Calculated properties

Sc3Ru2Ga in P4/mmm, #123, (001)-plane biaxial strain: -1%
functional: LDA
calculated energy gap: 0.0 eV

Zr2PdSi2 in Immm
functional: PET-OMat-S (machine-learned potential)
volume per atom: 17 Å^3/atom